Simulation summary

Crystal; System; Method; Remark; Result
α-cristobalite SiO2(101) with 4.9 single silanols per nm²; "reaction O-SiH2(NHtBu)* + OH → O-SiH(NHtBu)* + H2O (hydrogen abstraction by a radical; following O-H* + SiH2(NHtBu)2 → O-SiH2(NHtBu)* + tBuNH2; the grafted Si is bonded to one O of the surface), 1.63 nm² cell"; rev-vdW-DF2//r2SCAN+rVV10; "not checked against measurements; no saddle was found"; overall barrier (largest rise from any state to a later one, desorption included) 0.16 eV
gas-phase reaction e + PCl2(NiPr2) → PCl2 + NiPr2⁺ + 2e with rearrangement of the cation; -; r2SCAN-D4//ωB97X-D3(BJ); not checked against measurements; thermochemical threshold energy at 0 K 7.50 eV
AlN; Sc–N defect pair (Sc_Al–N_i), charge 0, spin 1/2, about Cs symmetry, nucleus: N with 1 N at 1.34 Å, 2 Al at 1.81 to 2.03 Å and 1 Sc at 2.08 Å, part of the defect and with the most spin, mean of 2 alike; DD-PBE0 on HSE06 geometries; -; "isotropic ¹⁴N hyperfine coupling a 16.3 MHz; axial ¹⁴N hyperfine coupling b (A∥ = a + 2b) 22.0 MHz; quadrupole coupling eQVzz/h of ¹⁴N -4.14 MHz; net spin on the atom (in its Voronoi cell) 0.405 electrons"
interstitial F atom beneath the Rh(100) surface; F coverage of 1.7 atoms/nm², most favorable site 2.15 to 4.3 Å beneath the surface; BEEF-vdW on rescaled rev-vdW-DF2 geometries; the same calculation in rev-vdW-DF2 missed its lab check on pure metals; "absorption energy (F taken from gaseous HF minus ½ H2, negative if exothermic) 4.97 eV; energy relative to F on the surface 5.13 eV"